[r2SCAN] AlN [P63mc], Sn on Al's site at the inversion domain boundary of the type IDB* on (10-10), charge +1: Bader charge of Sn (on the site nearest the fault plane) = 2.06 e, distance from Sn to its nearest atom (on the site nearest the fault plane) = 2.012 Å, Bader charge of Sn (far from the fault) = 2.06 e, distance from Sn to its nearest atom (far from the fault) = 2.027 Å
[transition-state theory on optB88-vdW//r2SCAN+rVV10] native oxide of tungsten, modeled as amorphous WO₃ with 4.1 OH per nm², reaction O-H* + HfCpCl3 → O-Hf(C5H5)Cl2* + HCl (HfCpCl3 = trichloro(cyclopentadienyl)hafnium), 1.46 nm² cell, gas at 10 Pa (remark: r2SCAN+rVV10 missed its lab check on sticking probabilities; a lower path may exist; one patch of a glass that a learned potential made): log10 of the net rate per site in s⁻¹, ignoring competing reactions (150 °C) = 4.0, log10 of the net rate per site in s⁻¹, ignoring competing reactions (250 °C) = 3.4, log10 of the net rate per site in s⁻¹, ignoring competing reactions (350 °C) = 2.5, log10 of the net rate per site in s⁻¹, ignoring competing reactions (450 °C) = 1.8
[r2SCAN on r2SCAN+rVV10 geometries] Si(100)-(2×1) with the dangling bond of every dimer atom saturated by one H, Co atom (in C3CoNO4; bonded to 3 C and N) of reacted Co(CO)3(NO) (inserted into a surface Si-Si bond), coverage 0.85 per nm² (remark: other products may be lower; less sure, as electrons probably drifted into a level that the hole pulls down): Bader charge of Co (with the core hole, counting its charge) = 0.53 e, adsorbate's gain of Bader electrons with the core hole (which overstates the charge transfer) = 0.44
[r2SCAN] nitrogen incorporated in place of oxygen in an amorphous In-Ga-O network (In-to-Ga ratio of 1 to 5), at an O site originally bonded to Ga at 1.83 Å, Ga at 1.95 Å, Ga at 1.95 Å (remark: a learned potential made the glass; not checked against measurements, and a related check on crystals missed; a single hole may be bound too weakly; one site in one model): transition level below conduction band (+1/0) = 0.89 eV, transition level below conduction band (0/-1) = 0.20 eV, transition level above valence band (+1/0) = 1.15 eV, transition level above valence band (0/-1) = 1.84 eV
[HISS + transition-state theory with a kT/h prefactor] a Si dangling bond (backed by two Si and one O) near the interface of SiO2 on Si(001), 1.2 Å into the Si from interface 1, total charge -1, reaction: Si-H → H in one of that atom's back bonds (remark: one path at one site in one model; a carrier stays in the bands, so the reacting atoms have another charge; the same calculation in HSE06 missed its lab check): log10 of the zero-point-corrected forward rate per second (at 125 °C) = -15.1, log10 of the zero-point-corrected forward rate per second (at 400 °C) = -3.4
[r2SCAN ΔSCF on r2SCAN+rVV10 geometries] clean Mo(110), surface Mo atom (bonded to 10 Mo, and to 3 C of the adsorbate; 0.1 Å above the adsorbate-free surface's top heavy atom) beside intact adsorbed acetylacetone (enol), coverage 0.89 per nm² (remark: its lab check passed, but had no case like this): core-level Mo 3d5/2 binding energy (from the Fermi level, calibrated to one measured line) = 227.81 eV, core-level Mo 3d5/2 binding-energy shift (relative to the substrate's own line) = -0.09 eV, initial-state part of the Mo 3d5/2 shift (relative to the substrate's own line) = -0.01 eV, final-state (screening) part of the Mo 3d5/2 shift (relative to the substrate's own line) = -0.08 eV
[r2SCAN] InGaZnO₄ quenched into the amorphous state at 270 K ps⁻¹, Ga atom (neighbours O at 1.80, 1.83 and 1.90 Å; nearest metal In at 2.95 Å; 1.83 Å from the defect) with the most spin in its sphere at an O vacancy (charge +1; the missing O was bonded to 2 In and 1 Ga; nearest metals Ga at 1.8 Å, In at 2.0 Å, In at 2.5 Å, Ga at 3.5 Å and In at 3.5 Å) (remark: a learned potential made the glass; this form is never the stable one in HSE06): net s spin on the atom (in its PAW sphere) = 0.112 electrons, net p spin on the atom (in its PAW sphere) = 0.114 electrons, net d spin on the atom (in its PAW sphere) = 0.004 electrons
[RPBE//r2SCAN+rVV10] TiO₂(110) (rutile, initially clean) + 5.2 HBr(ads) per nm², 1.15 nm² cell (remark: sensitive to the slab's thickness): shift of the vacuum level from the unmodified surface (against the potential deep in the slab) = 0.24 eV
[r2SCAN with HSE06 band edges] hexagonal La2O3 [P-3m1], interstitial Mg, with the pure elements as reservoirs (remark: a lower state may be missing; not checked against measurements): formation energy with Fermi level in mid gap = 0.36 eV, most stable charge with Fermi level in mid gap = 2 e
[RPBE] interstitial F at the coincidence interface of tetragonal MoSi2(110) with Ti(0001), one solute atom per 0.71 nm², matched at 4:9 surface cells, rotated by 0.1°, Ti strained by 2.8% and 2.5% (remark: not checked against measurements; an idealized interface, with no sites tried inside the Ti): segregation energy from an interstitial site in bulk MoSi2 (negative if bound) (most stable site) = -5.64 eV
[ωB97M-V//ωB97X-D3(BJ)] dissociative (e,2e) reaction of gas-phase PO₂F leading to neutral PO₂ and the F⁺ ion (remark: not checked against measurements): thermochemical threshold energy at 0 K = 22.58 eV
[rev-vdW-DF2] solid Zn2(C14H25N2Si)2(Me)2 (C14H25N2Si has SMILES CC(C)C(C)(C)[Si](C)(C)[N-]Cc1ccccn1), molecular crystal, space group P21/c, 2 formula units per primitive cell: density = 1.378 g/cm³, lattice constant along the unique axis = 9.745 Å
[optB88-vdW//r2SCAN+rVV10] amorphous SiO2 with 4.1 OH per nm², reaction Mo(cht)(CO)3 → Mo(cht)(CO)2* + CO (Mo(cht)(CO)3 = tricarbonyl(cycloheptatriene)molybdenum) at a full inhibitor layer of bis(dimethylamino)dimethylsilane (bound by SiMe2(NMe2)2 + H* → SiC4H12N* + C2H7N; 2.1 per nm²), 1.45 nm² cell (remark: not checked against measurements; an unconfirmed saddle; one patch of a glass that a learned potential made; other bonds change too; the slab has a lower form): transition-state energy (relative to the separated reactants) = 1.21 eV, activation barrier (from the adsorbed state) = 2.30 eV, shift of the transition-state energy by the inhibitor (inhibited less uninhibited surface, each at its best site) = 0.80 eV
[HSE06] HfO₂ [Pca2₁, No. 29], oxygen–hafnium divacancy (Va_{O}–Va_{Hf}), charge -1, spin 1/2, on the O site with 3 Hf at a mean 2.10 Å, about C1 symmetry, nucleus: Hf with 7 O at 2.03 to 2.25 Å, 2.08 Å from the atom with the most spin (remark: this charge is never the stable one; the electron may be partly the host's own; the isotropic part lacks core polarization): isotropic ¹⁷⁷Hf hyperfine coupling a = -22.4 MHz, axial ¹⁷⁷Hf hyperfine coupling b (A∥ = a + 2b) = 0.56 MHz
[HSE06] BN [F-43m], Co on B's site (remark: a charge may not be stable; this method missed its lab check): highest stable charge = 2 e
[ωB97M-V//ωB97X-D3(BJ)] gas-phase dissociation ZrF4(py)⁻ → ZrF3(py) + F⁻, py: pyridine (remark: not checked against measurements): dissociation energy at 0 K = 4.28 eV